DFT results

1. O6 Sn1 Sr1 W1 in P312: HSE06 hybrid DFT elastic constant C33 96.74 GPa, elastic constant C44 34.29 GPa, Poisson's ratio from the Hill-averaged bulk and shear moduli 0.306, isotropic aggregate V_P 4.979 km s⁻¹, transverse sound velocity v_t of the polycrystalline aggregate 2.634 km s⁻¹, Debye temperature derived from elastic moduli 359.4 K
2. Ti2WCu6 in P6/mmm: DFT (PBEsol) elastic constant C33 344.9 GPa, elastic constant C44 55.49 GPa, Poisson's ratio from the Hill-averaged bulk and shear moduli 0.296, isotropic aggregate V_P 5.518 km s⁻¹, transverse sound velocity v_t of the polycrystalline aggregate 2.968 km s⁻¹, Debye temperature derived from elastic moduli 423.0 K
3. Al1 Au1 Nb1 in P63/mmc: HSE12 elastic constant C33 271.7 GPa, elastic constant C44 79.95 GPa, Poisson's ratio from the Hill-averaged bulk and shear moduli 0.298, isotropic aggregate V_P 5.188 km s⁻¹, transverse sound velocity v_t of the polycrystalline aggregate 2.783 km s⁻¹, Debye temperature derived from elastic moduli 362.9 K
4. Ga2 Hf1 N2 Nb3 in P3m1: DFT (PBEsol) elastic constant C33 276.2 GPa, elastic constant C44 133.5 GPa, Poisson's ratio from the Hill-averaged bulk and shear moduli 0.284, isotropic aggregate V_P 5.755 km s⁻¹, transverse sound velocity v_t of the polycrystalline aggregate 3.159 km s⁻¹, Debye temperature derived from elastic moduli 432.9 K